Simulation summary

Formula & Case & Method & Remark & Result \\
\hline
near-interface O vacancy in the nitrided SiO$_2$/4H-SiC system on the polar (0001) and (000-1) faces & SiO$_2$/C-face 4H-SiC(000$\bar{1}$) after nitridation, within the amorphous SiO$_2$ layer 4.3 Å from interface 2, bonded neighbors of the site: 2 Si & HSE06 & one site in one model & net spin moment (charge state 0) 0.00 μB; shortest distance across the vacancy, Si-Si (charge state 0) 2.48 Å \\
O dangling bond (backed by one Si) with added H near the interface of SiO2 on Si(111) & in the amorphous SiO$_2$, 4.2 Å away from interface 1 & HSE06 & one site in one model & net spin moment (charge state 0) 0.00 μB \\